Computed values

We ran r2SCAN on r2SCAN+rVV10 geometries on a surface O atom (bonded to Ti, and to Ti of the adsorbate; 0.1 Å below the adsorbate-free surface's top heavy atom; one of 2 alike) beside the adsorbed product of the step O-H* + O-Ti(NEt2)3* → (O)2Ti(NEt2)2* + HNEt2 (earlier: Ti(NEt2)4 binds at O-H and loses NEt2 as HNEt2) on hydroxylated anatase TiO2(001), with 4.7 terminal OH per nm² (coverage 0.78 per nm²) (remark: the real surface's full reconstruction is left out; the product may have lower forms) and found that its ground-state q_Bader(O) is -1.09 e and its final-state Bader charge of O, including the core-hole charge is -0.70 e.
When the complex formed by a Ba dopant on a Hf site and a Nb dopant on a Hf site (BaHf–NbHf) in monoclinic HfO2 (P21/c, No. 14) (charge -1, atom: O with 1 Nb at 1.87 Å, 1 Hf at 2.13 Å and 1 Ba at 2.59 Å, 1.9 Å from the defect) is calculated with r2SCAN meta-GGA, the O Bader charge q (ground state) is -1.17 e and the Bader charge difference Δq of O (defective minus pristine crystal) is 0.12 e.
When an O atom (bonded to C and Ta; accepting an H bond from O; one of 5 alike) of intact adsorbed Ta(OMe)5 on (101)-oriented α-cristobalite SiO2 with a single-silanol surface concentration of 4.9 × 10¹⁴ cm⁻² (adsorbed at an areal density of 0.61/nm²) is calculated with r2SCAN on r2SCAN+rVV10 geometries, the ground-state q_Bader(O) is -1.19 e, the final-state Bader charge of O, including the core-hole charge is -0.70 e, the adsorbate Bader electron gain in the core-hole state (overstates charge transfer) is 0.10 and the initial-state O 1s CLS range over like atoms (max − min) is 0.45 eV.
We ran r2SCAN on r2SCAN+rVV10 geometries on a surface O atom (bonded to H and 2 Al, and to Al of the adsorbate; 0.1 Å above the adsorbate-free surface's top heavy atom) beside the adsorbed product of the step O-H* + O-AlEt2* → (O)2AlEt* + C2H6 (earlier: AlEt3 monomer binds at O-H and loses Et as C2H6) on hydroxylated α-Al2O3(0001), with 15.3 bridging OH per nm² (coverage 0.73 per nm²) (remark: the product may have lower forms) and found that its ground-state q_Bader(O) is -1.51 e and its final-state Bader charge of O, including the core-hole charge is -0.95 e.
We ran r2SCAN on r2SCAN+rVV10 geometries on a surface O atom (bonded to 2 H and Zn; donating 2 H bonds to O; 0.6 Å above the adsorbate-free surface's top heavy atom) beside reacted SiH4 (split into SiH3 (on O) and H (on Zn)) on hydroxylated wz-ZnO(0001) (5.6 μ-OH nm⁻²) (adsorbed at an areal density of 0.92/nm²) (remark: the slab has an unscreened polarization field; other products may be lower) and found that its ground-state q_Bader(O) is -1.35 e and its final-state Bader charge of O, including the core-hole charge is -0.90 e.